| Compound | Case | Method | Remark | Result |
|---|---|---|---|---|
| Br/Si(100)-(2×1) (two Br per dimer, one on each atom) | one impact of a neutral 50 eV Ar atom, incident at 30° from the normal, on a line that passes 1.79 Å from Br 2.1 Å above the top and 1.40 Å from Si at the top, slab at 0 K, at the moment of the greatest force on the projectile | r2SCAN molecular dynamics | one trajectory, not a mean | total force on the impinging particle 64.5 eV/Å; distance between the projectile and the nearest Si atom 1.40 Å; depth of the projectile relative to the highest host atom (positive below, negative above) -0.82 Å; kinetic energy carried by the projectile 14.12 eV |
| hydroxylated monoclinic HfO2(-111) with 2.3 singly coordinated and 2.3 bridging OH per nm², after OH-for-F exchange at 4.6 per nm² | one impact of a neutral 25 eV Ar atom, incident along the normal, on a line that passes 1.81 Å from O 0.2 Å below the top and 0.91 Å from O 1.0 Å below the top, slab at 0 K, at the moment of the greatest force on the projectile | r2SCAN molecular dynamics | one trajectory, not a mean | total force on the impinging particle 34.2 eV/Å; distance between the projectile and the nearest O atom 1.76 Å; depth of the projectile relative to the highest host atom (positive below, negative above) -0.27 Å; kinetic energy carried by the projectile 6.90 eV |